Computed values

Compound & Space group & System & Functional & Nearest-neighbour Re–As distance, charge state -1 [Å] & off-center displacement of Re (charge state -1) [Å] \\
\hline
zinc-blende AlAs & F-43m & Re on Al's site & r²SCAN & 2.42 & 0.08 \\
CuAu-ordered Ga$_{0.5}$Al$_{0.5}$As & P$\bar{4}$m2 & rhenium-for-aluminum substitution, ordered alloy & DD-RSH-CAM & 2.39 & 0.11 \\